DFT results

r2SCAN predicts that hcp Ru asymmetric 22° GB (10 9̄ 1̄ 7)/(5 1̄1 6 7) with interstitial O (stability rank 1 (of 136 sites, from the most stable down) by ML interatomic potential, 0.84 solute atoms per nm² of area) has a shortest O–Ru interatomic distance of 1.95 Å, a q_Bader(O solute) of -0.98 e and a Voronoi volume of the oxygen solute atom of 11.4 Å^3.